Calculated properties

Formula  System  Functional  Remark  Energy of formation from H2O(g), CH4(g) and H2(g) [eV]
HCOO* on Ir(211) at an acac precoverage of 1.6 nm⁻²  1.82 nm² cell, acac: acetylacetonate  r²SCAN+rVV10//rev-vdW-DF2  the same calculation in rev-vdW-DF2 missed its lab check on clean surfaces; the layer rearranges into a lower form than its reference; the search may have missed a lower arrangement of the layer  0.50